Simulation summary

DFT-HSE06 gives Si4GeSn3 in P2 (remark: without LO-TO splitting) a top optical phonon of 431 cm-1.